Ta2CuAl5 (space group P4/mmm) / r2SCAN+rVV10 / average DOS within approximately ±0.4 eV of the Fermi level 0.494 states/eV per atom
Co4PtNi15 (space group P4/mmm), Ga replacing Co (Ga_Co) (site 1 of 2), 25% Ga / vdW-DF-C09 / average DOS within approximately ±0.4 eV of the Fermi level 1.350 states/eV per atom / spin polarization around the Fermi energy -56.34 % / net spin magnetic moment per cell 13.22 Bohr magnetons / maximum site-projected spin moment 1.638 Bohr magnetons